First-principles data

Formula & Functional & Minimum Ta distance at the step's foot [angstrom] & AIM atomic charge at the step's foot [e] & Hirshfeld spin moment, absolute value, at the step's foot [μB] \\
\hline
a single Cu adatom at a close-packed step of Ta(110) & PBEsol & 2.47 & -0.51 & 0.00 \\